DFT results

At the DFT-r2SCAN level, rhombohedral Al₆C₃N₂ in R3̄m, No. 166 (under uniaxial strain of +1% in the [11̄00] direction) shows a ΔE vs. the undeformed cell of 0.858 meV atom⁻¹ and a longitudinal stress in uniaxial tension (+) or compression (−) of 2.748 GPa.